First-principles data

Cs2La2ZnCdTe6 (Amm2) was studied in r2SCAN+SOC, where its average electron effective mass equals 0.39 m0.
Within GAM, triclinic Ba4Ge2SeS7 (P1) (remark: doubtful) is found to have an average electron effective mass of 0.59 m0.